HSE06 hybrid DFT predicts that a substitutional Cl impurity at the S site (site 1 of 3) in Sn₂K₂S₅ [C2/c] (1 in 20) has a ΔE_sub of 0.20 eV.